DFT results

EV93 gives rhombohedral Ga2 N7 Sc3 Y2 [R3m, rhombohedral] ((0001) biaxial strain, ε = +2.4%) a CBM effective mass of 0.42 m_0.